DFT results

| crystal | space group | case | theory | remark | ΔE_sub [eV] |
|---|---|---|---|---|---|
| tetragonal Al4 Ni2 Pt1 Ru1 | P4/mmm | substitutional Au impurity at the Ni site (site 1 of 2), 1 in 8 | LDA | doubtful: it includes the strain energy of another functional's geometry | 1.15 |
| cubic Ba2 In1 O6 Os1 | Fm-3m | substitutional Sr impurity at the Ba site, 1 in 8 | OFR2 | not the ground state; doubtful: it includes the strain energy of another functional's geometry | 0.31 |
| rhombohedral Cr1 Hf2 Mn3 | R-3m | substitutional Re impurity at the Mn site, 1 in 12 | r²SCAN | doubtful | -0.40 |
| magnesia | - | substitutional Ni impurity at the Mg site, 1 in 27 | optPBE-vdW | - | 4.33 |
| Cu3Au-type NbIr3 | - | substitutional Al impurity at the Nb site, 1 in 8 | r²SCAN | doubtful | 0.67 |
| tetragonal cadmium indate | I41/amd | substitutional Nb impurity at the In site, 1 in 8 | r2SCAN+D3(BJ) | doubtful | -1.01 |
| In3Al5P8 | R3m | Si substituting for P (site 1 of 8), 1 in 24 | PBEsol | - | 1.92 |
| orthorhombic Ca1 O5 V2 | Pmmn | substitutional Se impurity at the vanadium site, 1 in 8 | PBEsol | - | 5.79 |
| tetragonal Ag1 In3 Ti12 | P4/mmm | substitutional Pb impurity at the In site (site 2 of 2), 1 in 6 | r2SCAN+SOC | doubtful: it includes the strain energy of another functional's geometry | 0.28 |
| hexagonal O3 Pd1 Ra1 | P63mc | substitutional Cu impurity at the Pd site, 1 in 6 | r²SCAN | - | 0.91 |
| tetragonal Co1 Ga2 Mn1 | P4/mmm | substitutional Ir impurity at the Co site, 1 in 8 | BEEF-vdW | doubtful: it includes the strain energy of another functional's geometry | -0.09 |
| Y4Ag3Zn | P4/mmm | Sn substituting for Zn, 1 in 4 | HSE06 | doubtful | -0.83 |
| cubic ordered K0.5Na0.5TaO3 | Fm-3m | substitutional Li impurity at the Na site, 1 in 4 | PBEsol | - | 0.04 |
| Cr3Si-type Nb3Si | - | substitutional Mg impurity at the Si site, 1 in 8 | mBEEF | doubtful: it includes the strain energy of another functional's geometry | 2.38 |
| Chevrel-phase Mo6TlS8 | - | substitutional Cl impurity at the S site (3-fold site), 1 in 16 | rSCAN | doubtful: it includes the strain energy of another functional's geometry | -0.47 |
| tetragonal C8 Mo1 Si7 | I-4m2 | substitutional Bi impurity at the Si site (site 2 of 2), 1 in 14 | PBEsol | doubtful | 5.17 |